DFT results

P21/c monoclinic phase of ZrO2 with Ga dopants at 6.25% of cation sites and charge-neutralizing O vacancies at 1.56% of sites, polar-phase (001) in-plane lattice, ε_∥ = 0%, this phase in its lowest-energy epitaxial orientation, single quasirandom Zr30Ga2O63 supercell
functional: r2SCAN+rVV10
mean net Bader charge of Ga: 1.99 e
mean net Bader charge of Zr: 2.68 e
mean net Bader charge of O: -1.34 e

F on O's site in amorphous In-Ga-Zn oxide (In:Ga:Zn = 2:1:2), at an O site originally bonded to Zn at 1.88 Å, Ga at 2.07 Å, In at 2.16 Å, In at 2.34 Å, Fermi level at the conduction band minimum, against ½F2 and ½O2
functional: HSE06
remark: a learned potential made the glass; not checked against measurements; one site in one model
E^f (q = +1): -1.06 eV
E^f (q = -1): 0.09 eV

monoclinic hafnia, silicon–carbon defect pair (Si_Hf–C_O), charge -2, at a 4-fold site of O, C1 symmetry, atom: the defect's C, with 1 Si, 3 Hf and 4 O as neighbours
functional: r2SCAN
largest eigenvalue of the on-site force-constant matrix (all other atoms held fixed): 27.1 eV/Å²
self-force constant along the middle principal axis with the rest of the lattice frozen: 15.1 eV/Å²
lowest eigenvalue of the single-atom Hessian (all other atoms frozen): 12.3 eV/Å²

amorphous multicomponent oxide with In, Ga and Zn cations in a mole ratio of 2:1:1, O atom (neighbours In at 2.05 Å (which has 4 O), Ga at 2.07 Å (5 O), In at 2.14 Å (5 O), In at 2.40 Å (6 O); 3.67 Å from the defect) at an O vacancy holding two H (charge 0; as two H on metals; the missing O was bonded to 4 In; nearest metals In at 1.9 Å, In at 2.4 Å, In at 2.6 Å, In at 3.5 Å and In at 3.6 Å)
functional: LAK on r2SCAN geometries
remark: such values missed their lab check; a learned potential made the glass; includes a lasting rearrangement of the glass
C_Q(¹⁷O): -2.46 MHz
quadrupole asymmetry parameter η: 0.60

aqueous oxidation of the Si-Si bond of Si(OSiH3)(SiH3)2-SiH3 (a cluster model of silicon under its native oxide) by HO2⁻, 3 additional explicit water molecules, 1 M etchant, stepwise oxidation
functional: LC-ωPBE-D3(BJ)/SMD//B3LYP-D4
remark: this method missed its lab check; in ωB97M-V/SMD it lies below a neighboring minimum, so is no barrier from that side
first transition-state free energy referenced to the reactants at infinite separation (silicon–oxygen bond formation, 25 °C): 20.6 kJ/mol

the reaction SiH2N(C(CH3)(NCH3))(CH3)* → Me-amd* + SiH2* on Ru(0001), Me-amd: N,N'-dimethylacetamidinate
functional: RPBE//rev-vdW-DF2
activation energy from the adsorbed reactant: 0.12 eV

a-In2O3, O atom (bonded to 4 In; 3.92 Å from the defect) at interstitial H (charge +1; as a hydroxyl; nearest metals In at 2.5 Å, In at 2.6 Å, In at 2.9 Å, In at 3.1 Å and In at 3.3 Å)
functional: r2SCAN
remark: such values missed their lab check; a learned potential made the glass; the structure isn't a minimum in HSE06
C_Q(¹⁷O): 2.19 MHz
quadrupole asymmetry parameter η: 0.19

rearranged fluorinated wurtzite ZnO(10-10) with surface F, after 1.5 O/nm² are each replaced by 2 F, removal of one surface atom as ZnF2(g), 1.34 nm² supercell
functional: r2SCAN+rVV10
remark: not checked against measurements; a rebuilt layer, which a real surface needn't reach; an upper bound
lowest removal energy found among the sites, with any ligands supplied by the surface: 3.19 eV

adsorbate-free Ir(111), N atom (bonded to 2 C and Zr, and to Ir of the surface; one of 3 alike) of intact adsorbed ZrCp(NMe2)3, adsorption density 0.98 nm⁻²
functional: PBEsol ΔSCF on r2SCAN+rVV10 geometries
remark: not checked against measurements; at best metastable, as a reacted form is lower
N 1s binding energy shift relative to N bonded to 2 C and Zr in gas-phase CpZr(NMe2)3, with the work function of the adsorbate-free surface added: 1.55 eV

amorphous SiO2 with 4.1 OH per nm², O atom (in Cl2HOSi; bonded to H and Si; donating an H bond to O) of the adsorbed product of the step O-SiCl3* + H2O → O-SiCl2(OH)* + HCl (earlier: SiCl4 binds at O-H and loses Cl as HCl), coverage 0.69 per nm²
functional: r2SCAN ΔSCF on r2SCAN+rVV10 geometries
remark: its lab check passed, but had no case like this; one small patch, and a learned potential made the glass; the surface is metastable, as it has a lower form; the product may have lower forms
O 1s core-electron binding energy (CEBE) from the adsorbate-free substrate's vacuum level on a scale anchored to one measured line: 538.31 eV
O 1s BE shift from the substrate signal: 0.11 eV
O 1s initial-state shift vs. the substrate line: -0.28 eV
relaxation contribution to the O 1s chemical shift with respect to the substrate peak: 0.39 eV

surface formed by adsorbing 3.1 HF per nm² on fluorinated rutile SnO2(110) with terminal and bridging F coverages of 4.7 and 4.7 nm⁻², respectively, removal of one surface atom as H2O(g), 1.29 nm² supercell
functional: r2SCAN+rVV10
remark: not checked against measurements; a rebuilt layer, which a real surface needn't reach; an upper bound; sensitive to the slab's thickness
lowest removal energy found among the sites, with any ligands supplied by the surface: 2.12 eV

MgO (magnesia), sodium diffusing interstitially, path: the lowest for long-range travel, charge +1
functional: r2SCAN
remark: not checked against measurements
migration energy: 0.34 eV

AlN (aluminum nitride), vacancy–boron defect pair (V_Al–B_Al), charge -2, spin 1/2, about C1 symmetry, nucleus: Al with 4 N at 1.87 to 1.92 Å, 4.29 Å from the atom with the most spin
functional: HSE06
remark: the isotropic part lacks core polarization
principal ²⁷Al hyperfine coupling of smallest magnitude: 12.8 MHz
²⁷Al principal hyperfine constant A_ii (middle in magnitude): 12.8 MHz
principal ²⁷Al hyperfine coupling of largest magnitude: 20.4 MHz

formation of the Cl⁺ fragment ion from gaseous WSCl⁺ by neutral loss of WS
functional: ωB97M-V//ωB97X-D3(BJ)
remark: not checked against measurements; a ground state's spin is unsure
energy change on dissociation at 0 K: 9.33 eV

gaseous Te(OEt)2
functional: PBE0-D3(BJ)
μ: 0.18 D
HOMO eigenvalue: -6.04 eV
calculated ε_LUMO − ε_HOMO: 4.71 eV
E_ZPVE: 369.0 kJ/mol
standard molar entropy at 298 K: 410 J/(mol K)
ω of the strongest IR band (harmonic): 1078 cm^-1

otherwise H-terminated Ge(110), band of the Si-Si stretch of SiH3 bonded to Si (mixed with the Ge-Si stretch of SiH2 bonded to Ge and Si; one mode per cell) at the reacting site after the step Si2H6(g) → Si2H5* + H* (at two bonded surface atoms (bare Ge and bare Ge)), 1.4 nm² surface cell
functional: PBEsol
remark: not checked against measurements; the product may have lower forms
infrared band strength per cell for out-of-plane polarisation: 3.3 km/mol